Calculated properties

Task: estimate the r²SCAN+rVV10//rev-vdW-DF2 result for SiH₃CH₂CHCH₂(a) → CH₂CHCH₂(a) + SiH₃(a), CoSi₂(110), Co/Si termination (remark: not checked against measurements).
Answer: energy change of the surface reaction, each species adsorbed on its own -0.84 eV